Computed values

Crystal, Space group, System, Functional, Remark, Result
YPdP, P6₃/mmc, +3% biaxial strain in the (0001) plane, HISS, "doubtful: the k-mesh, or the interpolation on it, may be too coarse", density of states N(E) averaged over approximately E_F ± 0.2 eV 0.239 states/eV per atom
cubic sodium tetraselenophosphate, I-43m, -, PET-OMAD-S+D3(BJ) (machine-learned potential), -, ΔE_f -0.76 eV per atom
BaCu₂As₂, P4/nmm, +3.6% shear strain between [001] and [100], DFT-HSE06, -, theoretical E_gap 0.00 eV
Cu₂HgSnS₄, I-42m, -, PET-MAD-S 1.6 (machine-learned potential), -, average volume per atom 21.3 Å3/atom